Simulation summary

rhombohedral SrLaAsSe [R3m, rhombohedral], Zr-for-La substitution by DFT-HSE06 → (0/+1) charge transition level above the VBM 1.35 eV, (0/+1) charge transition level below the CBM 0.02 eV
monoclinic AgIn(SO4)2 [C2/m, monoclinic], Sn-for-In substitution by r²SCAN with HSE06 band edges → no-phonon line energy for electron trapping by the defect in charge state 0 2.20 eV, reorganization energy for electron capture by the q = 0 defect 1.58 eV, ⟨ħω⟩ (e⁻ capture, initial q = 0) 61 meV, lower bound to the Huang-Rhys S factor for electron capture at a centre in charge state 0 25.8, classical electron capture barrier for charge state 0 0.06 eV
trigonal Pr2O2Se(0001) slab [P-3m1, trigonal], top layer O, then Pr by DFT-r2SCAN → change in distance of the outermost O atoms from the slab midplane on relaxation -0.04 Å
monoclinic MgZn2Te3(010) slab [Cc, monoclinic], top layer ZnTe, then ZnTe, from the bulk band edges by DFT-HSE06 → E_vac − E_CBM 3.35 eV
trigonal BaSi4O9 [P321, trigonal], K-for-Ba substitution, at the allowed chemical potentials that minimize its formation energy by r²SCAN with HSE06 band edges (remark: further charges may be stable) → formation energy at the VBM for charge state 0 1.49 eV, formation energy at the VBM for charge state -1 2.93 eV
monoclinic Ti3SnO8 [P2, monoclinic], O vacancy (V_{O}) diffusion, ion charge: -2, path: the easiest by HSE06 on a learned potential's paths → migration barrier 1.45 eV
monoclinic CaGa4O7 [C2/c, monoclinic], Ca interstitial migration, ion charge: 2, path: the easiest by HSE06 on a learned potential's paths → migration barrier 0.87 eV
monoclinic MgP2O6 [C2/c, monoclinic], O self-interstitial, at the allowed chemical potentials that minimize its formation energy by r²SCAN with HSE06 band edges → formation energy at the VBM for charge state +2 2.40 eV, formation energy at the VBM for charge state +1 2.25 eV, formation energy at the VBM for charge state 0 3.73 eV, formation energy at the VBM for charge state -1 7.05 eV, formation energy at the VBM for charge state -2 10.01 eV